Formula	System	Method	Remark	Isotropic average Tr(A)/3 of the ⁶⁹Ga hyperfine tensor [MHz]	Principal ⁶⁹Ga hyperfine coupling constant of smallest magnitude [MHz]	⁶⁹Ga hyperfine coupling A_yy (intermediate-magnitude principal value) [MHz]	Largest-magnitude principal component of the gallium-69 hyperfine interaction [MHz]
amorphous InGaZnO4 of low density (5.24 g/cm³)	Ga atom (neighbours O at 1.85, 1.86, 1.86 and 1.94 Å; nearest metal Ga at 3.03 Å; 6.12 Å from the defect) at an O vacancy holding one H (charge 0; as H on metal; the missing O was bonded to 2 Ga and 1 Zn; nearest metals Ga at 1.7 Å, Ga at 1.8 Å, Zn at 3.1 Å, Zn at 3.4 Å and In at 3.8 Å)	HSE06 on r2SCAN geometries	not checked against measurements; a learned potential made the glass; this method's Ga and In couplings were 30 to 70% too small in two measured radicals; the isotropic part lacks core polarization; this form is never the stable one in HSE06	35.3	33.3	33.4	39.4